DFT results

DFT (PBE) gives Na3VAs2Cl2 (Fmm2) (at the lattice parameters of Na3VP2Cl2) (remark: doubtful) an electron effective mass m* of 3.64 m0. rSCAN gives CdZnSSe (P3m1) an atomic volume of 24.1 A^3/atom.